Calculated properties

When the reaction N-H* + Hf(NEtMe)4 → N-Hf(NEtMe)3* + HNEtMe (Hf(NEtMe)4 = tetrakis(ethylmethylamido)hafnium) on amorphous Si3N4 with F and NH surface densities of 4.3 and 4.3 nm⁻², respectively (simulation cell cross-section 1.16 nm²) is calculated with HSE06-D3(BJ)//r2SCAN+rVV10 (remark: not checked against measurements; its edge-sharing tetrahedra may be unusually reactive; one patch of a glass that a learned potential made; the slab has a lower form), the ΔE_rxn (separated reactants → adsorbed products) is -1.72 eV, the reaction energy between isolated reactants and isolated products is -1.29 eV and the energy cost of desorbing the volatile by-product is 0.44 eV.

When the reaction RuO4 → RuO3* + O* at a full inhibitor layer of 2,2,6,6-tetramethyl-3,5-heptanedione (enol) (bound by Hthd → C11H19O2* + ½ H2; 1.7 per nm²) on bare TiN(100) (1.78 nm² cell, gas at 10 Pa) is calculated with transition-state theory on r2SCAN+rVV10 (remark: not checked against measurements; from a constrained structure, not a true saddle; its electronic state is in doubt; no saddle was found; with estimated vibrations), the log10 of the reaction probability at 250 °C is 0.0.

When the reaction Hf(MeCp)2Me(OMe) → Hf(MeCp)2(OMe)* + Me* (Hf(MeCp)2Me(OMe) = methoxo(methyl)bis(methylcyclopentadienyl)hafnium) at a full inhibitor layer of aniline (bound by aniline → C6H6N* + ½ H2; 2.7 per nm²), less one molecule per cell, on bare (110) face of tungsten (simulation cell cross-section 1.48 nm²) is calculated with r2SCAN+rVV10 (remark: an unconfirmed saddle), the r‡(Hf–C) for the reacting atoms is 3.54 Å, the r‡(Hf–W) for the reacting atoms is 4.80 Å and the r‡(C–W) for the reacting atoms is 2.13 Å.

When the reaction [C6H6N]* + HfCp2Me2 → Me* + [C6H6N]Hf(C5H5)2Me (HfCp2Me2 = bis(cyclopentadienyl)dimethylhafnium) at a full inhibitor layer of aniline (bound by aniline → C6H6N* + ½ H2; 5.4 per nm²), less one molecule per cell, on bare Cu(111) (1.48 nm² cell) is calculated with rev-vdW-DF2//r2SCAN+rVV10 (remark: not checked against measurements; a surface atom is drawn up, over an unknown barrier), the ΔE_rxn (separated reactants → adsorbed products) is 0.25 eV and the reaction energy between isolated reactants and isolated products is 1.34 eV.

We ran transition-state theory on optB88-vdW//r2SCAN+rVV10 on Mo(CO)6 adsorbed on a full inhibitor layer of octylphosphonic acid (bound by OctPO3H2 + OH* → PC8H18O3* + H2O; 4.1 per nm²) on a-SiO2 slab with 4.1 surface OH per nm² (1.45 nm² slab cell, gas phase at 10 Pa) (remark: not checked against measurements; one patch of a glass that a learned potential made; the slab has a lower form; with estimated vibrations) and found that its log10 of the equilibrium site occupancy (fraction of sites) by the intact molecule at 250 °C, neglecting reactions is -6.7.

When the reaction [C4H9S]* + ZrCp(NMe2)3 → NMe2* + [C4H9S]Zr(C5H5)(NMe2)2 (ZrCp(NMe2)3 = (cyclopentadienyl)tris(dimethylamido)zirconium) at a full inhibitor layer of butanethiol (bound by BuSH + OH* → C4H9S* + H2O; 3.3 per nm²) on amorphous HfO2 with 6.7 OH per nm² (1.19 nm² cell, gas at 10 Pa) is calculated with transition-state theory on r2SCAN+rVV10 (remark: not checked against measurements; from a constrained structure, not a true saddle; one patch of a glass that a learned potential made; with estimated vibrations), the Arrhenius activation energy E_a with the adsorbed state as initial state, T = 250 °C is 1.25 eV, the log₁₀ of the Arrhenius prefactor for the surface reaction starting from the adsorbed state, in s⁻¹, at 250 °C is 9.7, the log10(k/s⁻¹) from the adsorbed state at 250 °C is -2.4, the log10(k_−1/s⁻¹) for the reverse step at 250 °C is 3.9 and the log10 of the reaction probability at 250 °C is -14.7.

We ran r2SCAN+rVV10 on the reaction HfCl4 → HfCl3* + Cl* at a full inhibitor layer of butanethiol (bound by BuSH → C4H9S* + H*; 3.6 per nm²), less one molecule per cell, on bare Si-Co-Si-terminated CoSi2(111) surface (simulation cell cross-section 1.10 nm²) and found that its atoms-in-molecules (AIM) charge of the reacting Hf atom at the transition state is 2.25 e and its atoms-in-molecules (AIM) charge of the reacting Cl atom at the transition state is -0.77 e.

When tris(acetylacetonato)ruthenium adsorbed on a-Al2O3 slab with 7.2 surface OH per nm² (simulation cell cross-section 2.22 nm²) is calculated with r2SCAN+rVV10 (remark: a lower, reacted state exists; one patch of a glass that a learned potential made; the slab has a lower form), the supercell dipole moment change due to adsorption, positive when the positive end points to the vacuum is 0.38 e Å, the ΔZPE for adsorption is 0.09 eV and the entropy of adsorption in the harmonic approximation at 250 °C and 1 bar is -263 J/(mol K).

When the reaction Si-H* + RuCp2 → Si-Ru(C5H5)* + CpH (RuCp2 = bis(cyclopentadienyl)ruthenium) on Si(110) covered by a monolayer of hydrogen (one atom bound to each uppermost Si) (1.25 nm² slab cell, gas phase at 10 Pa) is calculated with transition-state theory on r2SCAN+rVV10 (remark: this method missed its lab check on sticking probabilities; other bonds change too), the log10(net TOF / s⁻¹) at 150 °C, without competing reactions is -22.5, the log10(net TOF / s⁻¹) at 250 °C, without competing reactions is -18.0, the log10(net TOF / s⁻¹) at 350 °C, without competing reactions is -14.9 and the log10(net TOF / s⁻¹) at 450 °C, without competing reactions is -12.7.

We ran r2SCAN+rVV10 on the reaction N-H* + MoF6 → N-MoF5* + HF on θ-TaN(0001) with 1 ML NH on the next-layer N sites (simulation cell cross-section 0.89 nm²) (remark: its electronic state is in doubt) and found that its atoms-in-molecules (AIM) charge of the reacting H atom at the transition state is 0.58 e, its atoms-in-molecules (AIM) charge of the reacting Mo atom at the transition state is 2.92 e and its atoms-in-molecules (AIM) charge of the reacting F atom at the transition state is -0.69 e.

We ran rev-vdW-DF2//r2SCAN+rVV10 on H2O adsorbed on a full inhibitor layer of butyl(dimethylamino)dimethylsilane (bound by SiMe2(nBu)(NMe2) → SiC8H20N* + ½ H2; 1.9 per nm²) on bare (0001) face of ruthenium (simulation cell cross-section 1.57 nm²) (remark: r2SCAN+rVV10 missed its lab check on layers' densities and losses) and found that its E_ads of the molecule (negative = bound) is -0.28 eV.

We ran transition-state theory on r2SCAN+rVV10 on the reaction Ru(tmm)(CO)3 → Ru(tmm)(CO)2* + CO (Ru(tmm)(CO)3 = tricarbonyl(trimethylenemethane)ruthenium) on rutile SnO2(110), hydroxylated (terminal OH: 4.7 nm⁻², bridging OH: 4.7 nm⁻²) (1.29 nm² slab cell, gas phase at 10 Pa) (remark: this method missed its lab check on sticking probabilities; sensitive to the slab's thickness; with estimated vibrations) and found that its log10(net TOF / s⁻¹) at 150 °C, without competing reactions is -13.6, its log10(net TOF / s⁻¹) at 250 °C, without competing reactions is -11.0, its log10(net TOF / s⁻¹) at 350 °C, without competing reactions is -9.1 and its log10(net TOF / s⁻¹) at 450 °C, without competing reactions is -7.8.